Y₂RhIrSi₂ (Pmc2₁, orthorhombic) | r²SCAN | volume-normalized absorption cross section of a small nanosphere in water (400–700 nm): 14 μm²/μm³ | volume-normalized absorption cross section of a small nanosphere in water (700–1350 nm): 6.1 μm²/μm³